DFT results

formula & symmetry & method & calculated electronic band gap [eV] \\
\hline
Ca₆TiS₈ & Fm3̄m, #225 & HISS+SOC & 3.00 \\